At the DFT-r2SCAN level, Ca incorporated on the Ga sublattice in wurtzite gallium(III) nitride (P63mc) shows an unpaired-spin count for q = 0 of 1 and an unpaired-spin count for q = -1 of 0.0. At the r2SCAN+rVV10//rev-vdW-DF2 level, the reaction Ru(Me-amd)(CO)2* → Ru(Me-amd)(CO)* + CO* on Al-terminated RuAl(100) (Me-amd: N,N'-dimethylacetamidinate) (remark: this method puts whole depositions too far uphill) shows a ΔE_rxn (species adsorbed separately) of 0.95 eV. At the DD-PBE0 level, interstitial O in a-InGaZnO4 cooled at a rate of 270 K ps⁻¹ (at a site where it rests at charge 0 as a peroxide ion, with O bonded to Ga at 2.10 Å, In at 2.19 Å, Ga at 2.28 Å, and O bonded to In at 2.22 Å, In at 2.24 Å, Fermi level at the conduction band minimum, against ½O2) (remark: a learned potential made the glass; not checked against measurements, and a related check on crystals missed; one site in one model) shows a defect formation energy, q = 0 of 0.99 eV. According to r2SCAN+rVV10, wurtzite AlN alloyed with Zn and V at 16.7% and 8.33% of the cation sites, respectively (fully relaxed, single Al36Zn8V4N48 SQS) (remark: this method missed its lab check; the gap is narrow, which makes responses unsure) has a kt² of 5.2 %. According to rev-vdW-DF2, cyclo[CH2CH2CH2CH2CH2CH] adsorbed on Mo/Si-terminated tetragonal MoSi2(110) (remark: this method missed its lab check) has a formation energy (reference species: CH4(g), H2(g)) of 3.78 eV. At the HSE06 ΔSCF on r2SCAN+rVV10 geometries level, an O atom (in AlCl3HHfO2; bonded to Al and Hf) of the adsorbed product of the step Al-O-H* + HfCl4 → Al-O-HfCl3* + HCl (earlier: AlMe3 monomer binds at O-H and loses Me as CH4, then H2O replaces the grafted group's Me with OH, releasing CH4 (twice)) on (101) surface of α-cristobalite SiO2 with a single-silanol density of 4.9 nm⁻² (at a coverage of 0.61/nm²) (remark: its lab check passed, but had no case like this; the product may have lower forms) shows an O 1s core-level binding energy (CLBE, from the surface's pre-adsorption vacuum level, aligned to one measured peak) of 536.54 eV and an O 1s chemical shift referenced to the substrate's own O 1s line of -1.41 eV. According to scalar-relativistic CCSD(T), an isolated pair of neutral Mg and Fe atoms (lowest electronic state found, relative to the separate atoms) (remark: not checked against measurements) has an energy relative to the separated atoms at R = 1.8 Å of 2.850 eV, an energy relative to the separated atoms at R = 2 Å of 1.413 eV, an energy relative to the separated atoms at R = 2.2 Å of 0.735 eV and an energy relative to the separated atoms at R = 2.4 Å of 0.474 eV. At the scalar-relativistic CCSD(T) level, an isolated pair of neutral Fe and Hg atoms (lowest electronic state found, head-on collision, by centre-of-mass energy) (remark: not checked against measurements) shows a classical turning point at 300 eV of 0.881 Å. At the PBEsol ΔSCF on r2SCAN+rVV10 geometries level, a C atom (bonded to H and 2 C; one of 3 alike) of intact adsorbed pyridine on a-Si3N4 with 4.3 NH2/nm² and 4.3 NH/nm² (at a coverage of 0.86/nm²) (remark: not checked against measurements; one small patch, and a learned potential made the glass; the surface is metastable, as it has a lower form; less sure, as electrons probably drifted into a level that the hole pulls down) shows a core-level C 1s binding-energy shift (relative to C bonded to H and 2 C in gaseous pyridine, 1.39 and 1.39 Å from its heavy neighbours) of -1.06 eV. At the PBE0-D3(BJ)//ωB97X-D3(BJ) level, dissociative ionization of gaseous Si(GeH3)Cl3 to SiCl3⁺ + GeH3 + 2e⁻ by electron impact (remark: not checked against measurements) shows a minimum energy thermochemically required for the reaction at 0 K of 11.04 eV. According to RPBE//r2SCAN+rVV10, the etch step *NH + HF(g) → F (on 1 Ti) + *NH-H (HF splitting its H-F bond; once the site has reacted with 1 HF) on (100)-oriented TiN with a clean surface (1.16 nm² supercell) (remark: not checked against measurements) has an E_ads before reaction (negative = bound) of -0.64 eV and a reaction energy relative to the separated reactants of -0.30 eV. According to r2SCAN+rVV10//rev-vdW-DF2, the reaction Ru(tmm)(CO)3* → Ru(CH2C(CH)CH2)(CO)3* + H* on Ru(10-15) (tmm: trimethylenemethane) (remark: the same calculation in rev-vdW-DF2 missed its lab check; it probably has a faster way to split) has a transition-state energy relative to the adsorbed reactant of 0.73 eV and a transition-state level on the energy profile, with the gas-phase reactant as zero of -4.70 eV. At the DFT-HSE06 level, Ti on Hf's site next to interstitial H in monoclinic HfO2 (P21/c) (in its lowest form at each charge) (remark: the pair may not be bound; not checked against measurements) shows a relaxation volume of the defect with charge -2, electron chemical potential at the VBM of 1.9 Å3 and a V_rel (q = -2, E_F = CBM) of 1.8 Å3. According to DFT-HSE06, Na incorporated on the Zr sublattice in monoclinic zirconium dioxide has a most positive stable charge of 1 e and a minimum stable charge state of -3 e. According to DFT-r2SCAN, interstitial H in 2H-tungsten disulphide (2H stacking, cell parameters taken from experiment, defect charge +1) (remark: such values missed their lab check, which had only other elements) has an initial-state chemical shift of the W 4f binding energy with respect to the defect-free host, averaged over 3 atoms located 1.9 Å from the center of the defect of 0.81 eV, an initial-state chemical shift of the S 2p binding energy with respect to the defect-free host, averaged over 6 atoms located 2.4 Å from the center of the defect of 0.57 eV, an initial-state chemical shift of the W 4f binding energy with respect to the defect-free host, averaged over 3 atoms located 3.7 Å from the center of the defect of 0.46 eV and an initial-state chemical shift of the S 2p binding energy with respect to the defect-free host, averaged over 3 atoms located 4.0 Å from the center of the defect of 0.50 eV. At the HISS level, a Fe substitutional in silicon-I (N↑ − N↓ equivalent to 4 μB at q = 0 and 5 μB at q = -1) (remark: the spin is unsure; such values missed their lab check) shows a FWHM at 0 K of the luminescence from electron capture by a centre of charge 0 of 0.11 eV and an emission FWHM at 0 K for hole capture in charge state -1 of 0.11 eV. According to ωB97M-V//r2SCAN+rVV10, atomic Cl adsorbed on Si0.5Ge0.5(100)-(2×1), with one Cl on each dimer atom (coverage 0.82 per nm²) (remark: not checked against measurements; distant slab atoms move, so it may depend on the cell's size; one random arrangement of the alloy; a bond of the surface opens) has a ΔE_ads (negative means binding) of -1.85 eV and an E(adsorbate/surface) − E(surface) − ½E(Cl2) of -0.60 eV. At the rev-vdW-DF2//r2SCAN+rVV10 level, an inhibitor layer of imidazole (bound by imidazole → C3H3N2* + ½ H2) on bare Mo(110) slab (surface cell area 1.54 nm²) (remark: r2SCAN+rVV10 missed its lab check on layers' densities and losses) shows an incremental reaction energy per molecule from 0 to 0.7 molecules per nm² of -2.32 eV, an incremental reaction energy per molecule from 0.7 to 1.3 molecules per nm² of -2.20 eV, an incremental reaction energy per molecule from 1.3 to 2 molecules per nm² of -2.16 eV, an incremental reaction energy per molecule from 2 to 2.6 molecules per nm² of -2.07 eV, an incremental reaction energy per molecule from 2.6 to 3.3 molecules per nm² of -1.84 eV and an incremental reaction energy per molecule from 3.3 to 3.9 molecules per nm² of -1.83 eV. According to r2SCAN+rVV10, a surface O atom (bonded to H and 2 Al; donating an H bond to O; 2.5 Å below the adsorbate-free surface's top heavy atom) beside intact adsorbed SiCl2 on Al2O3 (amorphous, 7.2 surface OH per nm²) (at a coverage of 0.90/nm²) (remark: one small patch, and a learned potential made the glass; the surface is metastable, as it has a lower form; at best metastable, as a reacted form is lower; a bond of the surface opens) has a length of the O–H bond of 1.00 Å, an O-Al bond length (min) of 1.78 Å, a length of the longest oxygen–aluminum bond of 1.80 Å and a H···O distance of the donated hydrogen bond of 1.74 Å. At the DFT-r2SCAN level, chlorine substituting for oxygen in amorphous indium gallium oxide with In:Ga = 1:2 (O site with Ga–O = 1.83 Å and In–O = 2.06, 2.15 Å before defect formation, E_F = E_CBM, chemical potentials from ½Cl2 and ½O2) (remark: a learned potential made the glass; not checked against measurements; one site in one model) shows a defect formation energy, q = +1 of 1.96 eV. According to HSE06//r2SCAN+rVV10, the removal of one surface atom as GaF3(g) on hydroxylated β-Ga2O3(010), with 5.8 terminal OH and 5.8 bridging OH per nm², after adsorbing 4.4 HF per nm² (1.37 nm² cell) (remark: not checked against measurements; an upper bound) has a removal energy of the most easily removed site found, with surface species providing any ligands of 5.22 eV. According to harmonic transition-state theory on rev-vdW-DF2, SiH3F* dissociation to SiH3* + F* on Si-terminated IrSi(011) (cell axes ordered b < a < c) (remark: this method missed its lab check on barriers; it probably has a faster way to split) has a log10 of the rate constant of the forward reaction in s⁻¹ at 200 °C of 7.6, a log10 of the rate constant of the forward reaction in s⁻¹ at 300 °C of 8.4, a log10 of the rate constant of the forward reaction in s⁻¹ at 400 °C of 8.9, a log10 of the reverse rate constant in s⁻¹ at 300 °C, per site at unit coverages of -4.7 and a log10 γ at 300 °C, γ = reaction probability per gas-surface collision of -4.3. According to TASK, an O vacancy near the interface of amorphous Al2O3 on amorphous InGaZn4O7 (1.0 Å into the amorphous InGaZn4O7 from interface 1, at a site bonded to 1 Al + 2 Ga + 1 Zn) (remark: one site in one model; not converged with the cell's size; a lower structure may be missing; the same calculation in HSE06 missed its lab check) has an effective electron correlation energy, U_eff, of the defect in charge state +1 of -0.99 eV. According to ωB97M-V//ωB97X-D3(BJ), the gas-phase protolysis TaBr5 + N2H4 → Ta(NH2NH)Br4 + HBr has an Eckart tunneling correction factor for the highest transition state at 100 °C of 1, an Eckart tunneling correction factor for the highest transition state at 200 °C of 1, an Eckart tunneling correction factor for the highest transition state at 300 °C of 1 and an Eckart tunneling correction factor for the highest transition state at 400 °C of 1.